First-principles data

ZnHg4Se2Te3 in #8 by PBE0 → calculated E_gap 0.52 eV
Ac4SiGeI4 in #10 by B1WC → calculated E_gap 0.96 eV
HfZr2Ni4Ge4 in Immm, -1% uniaxial strain along [100] by DFT-r2SCAN → D(E) averaged from about 0.4 eV below to about 0.4 eV above EF 0.406 states/eV per atom, energy difference ΔE with respect to the unstrained lattice 1.065 meV per atom, σ (uniaxial, tension positive) -2.313 GPa
Rb2I3BrF2 in #38, ordered, space group Amm2, 0% unlike pairs by DFT-PBEsol → cell volume per atom 33.4 A^3/atom
Bi2Si2O7 in #12, +1% biaxial strain parallel to (001) by DFT (LDA) → hole effective mass (harmonic mean over directions) 0.865 m_0
Fe2Pt5Zn in #139, moments aligned ferromagnetically by DFT-r2SCAN → cell parameter a 3.896 Å, lattice parameter c 15.16 Å, density ρ 16.64 g cm⁻³, average nearest-neighbor distance 2.660 Å
K2SnCl4I2 in #139 by DFT-r2SCAN → me* 0.40 m_0
InAlTe2 in R3m by PET-OMAD-S (machine-learned potential) → cell volume per atom 27.3 A^3/atom
WMn2Ge in #123, +1.5% biaxial strain parallel to (001) by DFT-PBEsol → cell volume per atom 12.6 A^3/atom
NaAlS2 in P-3m1 by SevenNet-0+D3(BJ) (machine-learned potential) → elastic stiffness coefficient c44 27.46 GPa, Poisson's ratio (Voigt–Reuss–Hill average) 0.264, longitudinal sound velocity vl (polycrystalline) 6.477 km s⁻¹, speed of sound (shear waves, polycrystal) 3.670 km s⁻¹, Debye temperature ΘD from the average sound velocity 469.0 K
LiNbTe2 in #194 by WC → elastic stiffness coefficient c13 34.14 GPa, elastic stiffness coefficient c33 76.18 GPa, elastic stiffness coefficient c44 37.40 GPa, Poisson's ratio (Voigt–Reuss–Hill average) 0.233, longitudinal sound velocity vl (polycrystalline) 3.958 km s⁻¹, speed of sound (shear waves, polycrystal) 2.336 km s⁻¹
Sc4FeZn3 in #123 by DFT-r2SCAN → elastic stiffness coefficient c33 122.6 GPa, elastic stiffness coefficient c44 70.46 GPa, Poisson's ratio (Voigt–Reuss–Hill average) 0.257, longitudinal sound velocity vl (polycrystalline) 5.613 km s⁻¹, speed of sound (shear waves, polycrystal) 3.211 km s⁻¹, Debye temperature ΘD from the average sound velocity 408.6 K